Calculated properties

HSE06 ΔSCF on r2SCAN geometries run on sapphire (Al₂O₃), Ag replacing Al (Ag(Al)), charge -2, atom: O with 3 Al at 1.77 to 1.86 Å and 1 Ag at 2.08 Å, 2.1 Å from the defect (remark: such values missed their lab check) finished: ΔEB(O 1s) relative to the perfect crystal = -1.56 eV
hybrid DFT (HSE06) run on cubic diamond (C), vacancy-As pair (Vac(C)–As(C)), charge 0, spin 1/2, about C2h symmetry, nucleus: As with 6 C at 1.99 to 2.02 Å, part of the defect, 2.01 Å from the atom with the most spin (remark: the isotropic part lacks core polarization; in a test radical the isotropic part was over 25% off the all-electron value) finished: smallest-magnitude principal value of the ⁷⁵As hyperfine tensor = -206 MHz, arsenic-75 hyperfine tensor eigenvalue with the middle absolute value = -236 MHz, ⁷⁵As A-tensor principal value A3 (ordered by increasing magnitude) = -250 MHz
HSE06 on r2SCAN+rVV10 geometries run on a (111) superlattice of perovskite SrTiO3 and LaAlO3, 1 and 1 cation planes in turn, stress-free, space group I-4 (remark: not checked against measurements; its symmetry isn't settled) finished: computed band gap = 4.63 eV
r2SCAN+rVV10 run on CH2F2 adsorbed on amorphous SiO2 with 4.1 OH per nm², coverage 0.69 per nm², intact (remark: one small patch, and a learned potential made the glass; the surface is metastable, as it has a lower form) finished: E_def,surf = 0.09 eV, adsorbate preparation energy = 0.01 eV, interaction energy between the deformed adsorbate and the deformed surface = -0.61 eV, nonlocal dispersion component of E_ads = -0.16 eV, zero-point energy change upon adsorption (ΔZPE) = 0.02 eV, largest harmonic wavenumber of the adsorbed species = 3159 cm⁻¹
HSE06 on r2SCAN+rVV10 geometries run on vacuum-separated HfO₂ (010) slab containing 6 cation planes and constructed from the non-centrosymmetric orthorhombic structure (space group Pca2_1), polar axis c, 1×2 cell, bare (remark: not checked against measurements) finished: surface energy γ (mean of both faces) = 1.93 J/m2, energy with respect to the bulk monoclinic (P21/c) phase = 600.2 meV per cation, energy of the parent bulk crystal relative to the bulk monoclinic (P21/c) phase = 72.4 meV per cation, magnitude of the vacuum-level step across the film = 0.00 eV
DFT (r2SCAN) run on tetragonal (P42/nmc) ZrO2 with Mg on 3.12% of the cation sites and compensating vacancies on 1.56% of the O sites, clamped to the polar phase's (001) plane at -3% biaxial strain, in its own lowest orientation, one quasi-random Zr31MgO63 cell (remark: not checked against measurements) finished: computed band gap (counting any defect levels) = 4.46 eV
RPBE//r2SCAN+rVV10 run on pristine monoclinic ZrO₂(1̄11), etch step *Zr + *OH + HCl(g) → *Zr-Cl + H2O(g) (HCl turning OH into H2O; once the site has reacted with 1 HCl), 1.33 nm² cell (remark: not checked against measurements; other bonds change too) finished: ΔEr from isolated reactants to desorbed products = -0.10 eV, reaction energy ΔE = E(separated products) − E(separated reactants), best site found = -0.15 eV, ΔE_des of the gaseous product = 0.19 eV
ωB97X-D3(BJ) run on the product complex of the gas-phase abstraction MoO2Cl2 + SiH3 → MoO2Cl + SiH3Cl, doublet finished: ΔS with respect to the free reactants at 298 K and 1 bar = -137.3 J/(mol K), Hirshfeld charge of the first reactant fragment = -0.22 e, net spin population (α − β) on the first reactant moiety = 0.98